Sn2ZrS6 (space group P-31m, no. 162) | vdW-DF2 (remark: doubtful: the gap is so narrow that the bands may be inverted) | direction-averaged hole mass mh (harmonic mean) 0.504 mₑ
Cd4Se2STe (space group I-42m) | DFT-PBEsol | direction-averaged hole mass mh (harmonic mean) 0.174 mₑ
GeSi5 (space group P-3m1, no. 164), +1% axial strain in the [0001] direction | DFT-PBEsol (remark: doubtful: the gap is so narrow that the bands may be inverted) | direction-averaged hole mass mh (harmonic mean) 0.187 mₑ
AlCrF6 (space group R-3, no. 148) | DFT-PBEsol (remark: doubtful) | direction-averaged hole mass mh (harmonic mean) 6.008 mₑ
PbBa2Te3 (space group P-3m1, no. 164) | DFT-PBEsol | direction-averaged hole mass mh (harmonic mean) 0.465 mₑ
C2H4N2S2 (space group P21/c, no. 14), at 4 GPa | vdW-DF2 (remark: doubtful) | direction-averaged hole mass mh (harmonic mean) 2.231 mₑ
MnCa2SbO6 (space group C2/m, no. 12), +1.2% shear deformation between [001] and [010] | DFT (r2SCAN) (remark: not the ground state) | direction-averaged hole mass mh (harmonic mean) 1.419 mₑ | maximum spin magnetic moment on a single atom 3.425 μB | energy difference ΔE with respect to the unstrained lattice 0.437 meV per atom | τ_shear 0.990 GPa
ZnCdGeSe4 (space group I-4, no. 82), -3% isotropic strain within the (001) plane | hybrid DFT (HSE06) (remark: doubtful) | direction-averaged hole mass mh (harmonic mean) 0.737 mₑ